r2SCAN gives Fe₂DyB₂ [Fddd] (remark: 4f moments left out) a net moment per magnetic atom with spins free to turn of 0.00 μB and a magnetisation with spins free to turn of 0.00 T.